DFT results

1. the gas-phase ligand exchange Rh(acac)(cod) + AlH3 → RhH(cod) + AlH2(acac), acac: acetylacetonate, cod: 1,5-cyclooctadiene: ωB97X-D3(BJ) TS entropy at 298 K and 1 bar relative to separated reactants (singlet pathway, step 2 of 2) -148.3 J/(mol K), zero-point vibrational energy (ZPVE) of the transition state relative to the separated reactants for singlet step 2 of 2 10.4 kJ mol⁻¹
2. otherwise clean Si0.5Ge0.5(001)-2×1, strained to the lattice of Si (−2.0%), reaction SiH2CH3* → SiH2* + CH3* (decomposition of an adsorbed fragment; the group's CH3 moves to a surface Si atom that is three or more bonds from its site, and its Si atom bonds to a surface Ge atom that is two bonds from its site) at the two atoms of one dimer (Si-SiH2CH3 and Si-H), 2.36 nm² cell: r2SCAN+rVV10 (remark: a state with two lone dangling bonds may have a lower, spin-polarized form; one random arrangement of the alloy) interatomic distance of the newly created C-Si bond in the reaction product 1.88 Å, interatomic distance of the newly created Si-Ge bond in the reaction product 2.46 Å
3. tetragonal (P42/nmc) HfO2 with Lu on 6.25% of the cation sites and Ta on 6.25% of the cation sites, stress-free, one quasi-random Hf28Lu2Ta2O64 cell: r2SCAN+rVV10 (remark: not checked against measurements; the tetragonal cell is distorted, and is tetragonal only on average) pseudocubic lattice parameter, shortest axis 5.060 Å, intermediate pseudocubic lattice parameter 5.065 Å, max(a$_{pc}$, b$_{pc}$, c$_{pc}$) 5.183 Å
4. amorphous Al$_{2}$O$_{3}$ surface bearing 7.2 OH groups per nm², full inhibitor layer of butanal (bound by butanal → C4H8O*), A = 1.11 nm², θ = 4.5 molecules nm⁻²: ωB97M-V//r2SCAN+rVV10 (remark: r2SCAN+rVV10 missed its lab check on layers' densities and losses; one patch of a glass that a learned potential made; the slab has a lower form; this layer may not form) average reaction energy per molecule -0.84 eV, re-adsorption reaction energy of the least strongly bound molecule -1.02 eV
5. aqueous cleavage of the In-O bond of [In(OH)3-OSi(OH)3]⁻ (a cluster model of a silicate of In) by HF with H3O⁺, route starting with metal binding of the new group, in 1 M pre-associated etchant with 3 extra explicit solvent waters: ωB97M-V/C-PCM//B3LYP-D4 (remark: this method missed its lab check; includes the metal's uptake of water; the metal may hold too few waters; forms with a further bridge, which can be much lower, were left out) relative Gibbs energy of the pre-reactive complex (25 °C, separated reactants as zero) -97.7 kJ mol⁻¹, G(TS1) − G(separated reactants) for In–F formation at 25 °C -86.3 kJ mol⁻¹, ΔG of the first intermediate (bond unbroken, new non-aqua ligand on the metal) vs. separated reactants at 25 °C -135.9 kJ mol⁻¹, Gibbs energy ΔG at 25 °C of transition state 2 (2 hydrogen transfers) referenced to infinitely separated reactants -110.8 kJ mol⁻¹, free energy of intermediate 2, with the bond unbroken and a new non-aqua ligand on the metal centre, relative to the isolated reactants at 25 °C -115.0 kJ mol⁻¹, relative Gibbs energy of TS3 (In-O scission, 25 °C, separated reactants = 0) -94.8 kJ mol⁻¹
6. OH/NH-covered β-Si$_{3}$N$_{4}$(0001), with 6.0 OH nm⁻² and 6.0 NH nm⁻², reaction O-H* + RuO4 → O-RuO3(OH)*, 1.50 nm² of surface per supercell: r2SCAN+rVV10 (remark: not checked against measurements; the slab has a lower form) ΔE$_{rxn}$ (separated reactants → adsorbed products, surface annealed) 0.48 eV
7. cubic GaAs (F$\bar{4}$3m, no. 216), Li interstitial at the (111) coherent twin boundary, rotational twin, charge state +1: PBEsol on rescaled r2SCAN geometries (VASP) (remark: not checked against measurements; uncertain by about 0.005 eV from the potential step across the fault) minimum segregation energy over sites in the planar fault, for the side of the polar fault on which the defect has the lower energy, negative if bound to the fault -0.044 eV
8. ion-pair production in the gas phase (e + SnF(NH$_{2}$)$_{3}$ → Sn(NH$_{2}$)$_{3}$⁺ + F⁻ + e): PBE0-D3(BJ)//ωB97X-D3(BJ) (remark: not checked against measurements; a structure keeps a stray imaginary mode) thermochemical threshold E$_{th}$(0 K) 8.23 eV
9. amorphous InGaZnO$_{4}$ quenched at 270 K/ps, O atom (bonded to 2 In and 1 Ga; to 2 In, 1 Ga and 1 Zn without the defect; 2.37 Å from the defect) at interstitial H (charge -1; as H on metal; nearest metals Zn at 1.6 Å, In at 1.8 Å, Ga at 2.5 Å, Zn at 3.0 Å and In at 3.2 Å): HSE06 on r2SCAN geometries (remark: such values missed their lab check; a learned potential made the glass; usually not the lowest form at this charge) C_Q (e²qQ/h) of ¹⁷O 5.92 MHz
10. amorphous MoO3 with 4.1 OH per nm² (a model of molybdenum's native oxide), tricarbonyl(trimethylenemethane)ruthenium adsorbed on a full inhibitor layer of 3-hexyne (bound by hexyne + H* → C6H11*; 2.7 per nm²), 1.46 nm² cell: r2SCAN+rVV10 (remark: not checked against measurements; one patch of a glass that a learned potential made) molecular adsorption energy, E(surface + molecule) − E(surface) − E(molecule) -0.54 eV
11. adsorbed SiH$_{2}$Cl$_{2}$ on Sc–Si-terminated ScSi(010) (lattice constants ordered c < a < b): r2SCAN+rVV10//rev-vdW-DF2 (remark: the same calculation in rev-vdW-DF2 missed its lab check on binding energies; some starts fell apart, so it may be short-lived) G$_{ads}$ (harmonic), 10 Pa, 200 °C -1.21 eV, G$_{ads}$ (harmonic), 10 Pa, 300 °C -0.97 eV, G$_{ads}$ (harmonic), 10 Pa, 400 °C -0.74 eV
12. F on O's site in amorphous In-Zn oxide (In:Zn = 5:1), charge +1, as a fluoride ion, with F bonded to In at 2.17 Å, In at 2.18 Å, In at 2.32 Å: DFT (r2SCAN) (remark: a learned potential made the glass) largest harmonic vibrational wavenumber with only the defect atoms free to move 400 1/cm, net charge on that F (Bader partitioning) -0.80 e
13. amorphous SiO2 with 4.1 OH per nm², gain peak (mostly the antisymmetric C-H stretch of CH3 bonded to O; the higher in wavenumber of 2 such) in the infrared difference spectrum (after less before, reacting groups only, field normal to the surface, 20 cm-1 line width) of the step O-H* + SiPh(OMe)3 → O-SiPh(OMe)2* + MeOH, 1.5 nm² cell: r2SCAN+rVV10 (remark: not checked against measurements; one small patch, and a learned potential made the glass; the product may have lower forms) gain in integrated IR intensity per cell, taken as that of one line of matching height 20 km/mol
14. reactant complex of the gas-phase oxidative addition CoCp(CO) + NH3 → CoH(NH2)Cp(CO), multiplicity = 3: PBE0-D3(BJ)//ωB97X-D3(BJ) (remark: not checked against measurements) relative enthalpy ΔH at 298 K (isolated reactants taken as zero) -52.6 kJ mol⁻¹
15. amorphous HfO$_{2}$ surface bearing 6.7 OH groups per nm², full inhibitor layer of phenylphosphonic acid (bound by PhPO3H2 + OH* → PC6H5O3* + H* + H2O), A = 1.19 nm², θ = 3.3 molecules nm⁻²: r2SCAN+rVV10 (remark: one patch of a glass that a learned potential made; some protons have moved; the first product reacted further) van der Waals surface coverage 0.89, diameter of the largest gap in the layer 1.7 Å, mean thickness of the molecular layer, from the surface to each molecule's top atom 5.3 Å
16. hexagonal Zr$_{5}$ZnSn$_{3}$ (P6$_{3}$/mcm, no. 193), structure optimized with r2SCAN: r2SCAN + SOC + Boltzmann transport with a constant relaxation time (remark: the same calculation in r2SCAN missed its lab check on Hall coefficients for a constant mean free path; so anisotropic that a polycrystal's value can lie far from the mean) ordinary Hall effect (OHE) coefficient in a weak a-axis magnetic field at 295 K (negative for electrons) -2.75 ×10⁻¹⁰ m³/C, initial slope dρ_H/dB of the ordinary Hall resistivity at 295 K for B ∥ c (negative if electron-like) 11.9 ×10⁻¹⁰ m³/C, directional mean of the ordinary Hall coefficient for ω$_{cτ}$ ≪ 1 at 295 K (R$_{H}$ < 0 for electrons) 2.14 ×10⁻¹⁰ m³/C
17. interstitial O in non-crystalline In-Zn oxide of metal ratio In:Zn = 1:3, at a site where it rests at charge 0 as a peroxide ion, with O bonded to Zn at 1.94 Å, In at 2.17 Å, and O bonded to Zn at 1.98 Å, In at 2.24 Å, In at 2.63 Å: HSE06 (relaxed in HSE06) (remark: a learned potential made the glass; not checked against measurements, and a related check on crystals missed; the RPA puts such levels lower in energy; one site in one model; includes a lasting rearrangement of the glass) (2-/0) charge transition level below the CBM 0.64 eV
18. gas-phase reaction Al(N(CH3)2)Cl2 → Al(CH3NCH2)Cl2 + H: RPBE//PBE0-D3(BJ) (remark: not checked against measurements) heat of reaction, ΔH, at 298 K 354.4 kJ mol⁻¹
19. triclinic ordered Hf$_{0.5}$Zr$_{0.5}$O$_{2}$ (P$\bar{1}$, no. 2), $\mathrm{Mg_{Zr}}$ defect, atomically ordered alloy: r2SCAN with HSE06 band edges (remark: a further charge may be stable) maximum stable charge state 0.00 e, lowest charge state that is stable -2 e
20. CH$_{2}$C(O)NC* fragmentation step giving CH$_{2}$CO* + CN* on an Ni(111) slab: RPBE//rev-vdW-DF2 (remark: not checked against measurements) Δ$_{r}$E for separately adsorbed species -0.03 eV
21. clean Ru(0001), band of the Hf-Cl stretch of Cl bonded to Hf (one mode per cell) at the reacting site after the step HfCl4 → HfCl3* + Cl*, computational cell 1.0 nm² in area: DFT-PBEsol (remark: not checked against measurements; the product may have lower forms) I$_{IR}$ per cell (E ⊥ surface) 21 km/mol
22. gaseous Ni(PF3)3, name: tris(trifluorophosphine)nickel: ωB97X-D3(BJ) Hirshfeld charge on Ni -0.19 e, Hirshfeld charge on each trifluorophosphine ligand 0.07 e
23. orthorhombic ZrO$_{2}$ (Pca2$_{1}$, no. 29), $\mathrm{Ni_{i}}$ defect: hybrid DFT (HSE06) nearest-neighbour Ni–O distance, charge state +4 1.82 Å, nearest-neighbour Ni–O distance, charge state +3 1.80 Å, nearest-neighbour Ni–O distance, charge state +2 1.91 Å, nearest-neighbour Ni–O distance, charge state +1 1.92 Å, nearest-neighbour Ni–O distance, charge state 0 1.83 Å, nearest-neighbour Ni–O distance, charge state -2 1.98 Å
24. loss of one Br atom from adsorbed AlBrCl₂ to the surface, forming AlCl₂* and Br*, on Al-terminated Al₃Ta(110): optB88-vdW//rev-vdW-DF2 (remark: the same calculation in rev-vdW-DF2 missed its lab check) E$_{a}$ from the adsorbed reactant 0.47 eV, E$_{TS}$ − E(gas-phase reactant) -1.88 eV